Calculated properties

Within DFT (r2SCAN), YFeNi in Imma, no. 74 is found to have an occupation n_4d per Y atom of 2.4, an occupied Y 4d band center relative to the Fermi level of -2.40 eV, an occupation n_3d per Fe atom of 6.7, an occupied Fe 3d band center relative to the Fermi level of -2.72 eV, an occupation n_3d per Ni atom of 8.8 and an occupied Ni 3d band center relative to the Fermi level of -2.31 eV.
Within r2SCAN+rVV10, TlAgIn₂Cl₈ in R-3, no. 148 is found to have an occupation n_6s per Tl atom of 2.0, a normalized first moment of the occupied Tl 6s projected density of states about the VBM of -3.71 eV, an occupation n_6p per Tl atom of 0.6, an occupation n_4d per Ag atom of 9.9, a normalized first moment of the occupied Ag 4d projected density of states about the VBM of -1.35 eV and an occupation n_5s per In atom of 0.8.
Co₂NiGa₃ in P-3m1, no. 164 was studied in DFT (r2SCAN), where its occupation n_4p per Ga atom equals 2.4 and its occupied Ga 4p band center relative to the Fermi level equals -4.83 eV.
Within DFT (r2SCAN), ZnAtO₃(OH) in Cc, no. 9 is found to have an occupation n_1s per H atom of 0.3 and a normalized first moment of the occupied H 1s projected density of states about the VBM of -6.24 eV.